First-principles data

| formula | system | method | remark | electronic energy of the singlet relative to the triplet [eV] |
|---|---|---|---|---|
| gaseous Nb(SH)3 | name: tris(sulfanyl)niobium | ωB97M-V//ωB97X-D3(BJ) | the singlet is spin-contaminated, so the true gap is probably about twice this; the neutral has a lower form | 0.28 |